LAK on r2SCAN geometries run on amorphous InGaZnO4 cooled from the melt at 270 K/ps, Ga atom (bonded to 5 O; to 4 O without the defect; 3.84 Å from the defect) at an O vacancy holding one H (charge -1; as H on metal; the missing O was bonded to 1 In and 2 Ga; nearest metals Ga at 1.7 Å, Ga at 1.8 Å, In at 2.5 Å, Ga at 3.4 Å and Zn at 3.4 Å) (remark: such values missed their lab check; a learned potential made the glass; metals trap two of the electrons, and in HSE06 such forms are almost never as stable as charge +1; includes a lasting rearrangement of the glass) finished: C_Q (e²qQ/h) of ⁷¹Ga = -22.0 MHz
PBE0-D3(BJ)//ωB97X-D3(BJ) run on gas-phase dissociative electron attachment e⁻ + GaCl2(dmae) → GaCl(dmae)⁻ + Cl, dmae: 2-dimethylaminoethoxo (remark: not checked against measurements) finished: 0 K thermochemical threshold energy = 2.61 eV